OH-terminated amorphous HfO$_{2}$ (6.7 OH nm⁻²), reaction O-H* + Hf(NMe2)4 → O-Hf(NMe2)3* + HNMe2 (Hf(NMe2)4 = tetrakis(dimethylamido)hafnium) at a full inhibitor layer of (3-aminopropyl)triethoxysilane (bound by APTES + H* → SiC7H18NO2* + C2H6O; 1.7 per nm²), less one molecule per cell,, 1.19 nm² of surface per supercell by r2SCAN+rVV10 (remark: one patch of a glass that a learned potential made; the reference layer relaxed to a lower form) → reacting H-N distance at the transition state 1.43 Å, reacting Hf-O distance at the transition state 2.15 Å, reacting O-H distance at the transition state 1.13 Å, reacting Hf-N distance at the transition state 2.24 Å
OH-terminated amorphous SiO$_{2}$ (4.1 OH nm⁻²), reaction O-H* + Si(NCO)4 → O-Si(NCO)3* + HNCO at a full inhibitor layer of (dimethylamino)trimethylsilane (bound by SiMe3(NMe2) + H* → SiC3H9* + C2H7N; 2.8 per nm²), less one molecule per cell,, 1.45 nm² of surface per supercell by r2SCAN+rVV10 (remark: one patch of a glass that a learned potential made; the slab has a lower form) → reacting H-N distance at the transition state 1.29 Å, reacting Si-O distance at the transition state 1.79 Å, reacting O-H distance at the transition state 1.21 Å, reacting Si-N distance at the transition state 1.94 Å